Calculated properties

| crystal | space group | system | method | result |
|---|---|---|---|---|
| Pb5SSe2Te2 | I4mm | - | MACE-MPA-0 (machine-learned potential) | lowest ω_opt(Γ) (< 0 if imaginary) -65.63 cm-1 |
| Ba2Nb2O7 | C2/m | - | PBEsol | lowest ω_opt(Γ) (< 0 if imaginary) 58.49 cm-1; direction-averaged optical dielectric constant 3.346; direction-averaged n(0) 1.829 |
| α-B6O | - | - | PBEsol | lowest ω_opt(Γ) (< 0 if imaginary) 370.7 cm-1; average lattice thermal conductivity at 300 K 239.0 W/(m K); in-plane (⊥ c) lattice thermal conductivity at 300 K 262.7 W/(m K); lattice contribution to the c-axis thermal conductivity at 300 K 191.8 W/(m K); lattice thermal conductivity (κxx + κyy + κzz)/3 at 300 K with one isotope per element 274.0 W/(m K) |
| Ag5Al | P4/mmm | under 3 GPa pressure | PBEsol | lowest ω_opt(Γ) (< 0 if imaginary) 61.95 cm-1 |
| C2F6S | P21/m | under 4 GPa pressure | HSE06+D3(BJ) | lowest ω_opt(Γ) (< 0 if imaginary) 35.78 cm-1 |
| Ca2STe | P4/mmm | - | r2SCAN | lowest ω_opt(Γ) (< 0 if imaginary) 68.76 cm-1 |
| CsRb3K2As2 | P3m1 | -1% [0001] uniaxial strain | PBEsol | lowest ω_opt(Γ) (< 0 if imaginary) 37.73 cm-1 |
| Cu5Sn | C2/m | - | PET-OMat-S (machine-learned potential) | lowest ω_opt(Γ) (< 0 if imaginary) 79.88 cm-1 |